Simulation summary

- GeO2 with an amorphous structure, reaction Ge-O + CH3OH → Ge-OCH3 + H-O of one molecule with one Ge-O bond, encounter complex before reaction at one typical 1.76 Å bond, first shell of attacked Ge: 4 O, of departing O: 2 Ge, angle at O 116°: r²SCAN+rVV10 (remark: a learned potential made the glass) distance from the attacked Ge to the leaving O 1.80 Å, distance from the attacked Ge to the molecule's O 2.16 Å, distance from the molecule's O to the transferred H 0.98 Å, distance from the leaving O to the transferred H 2.50 Å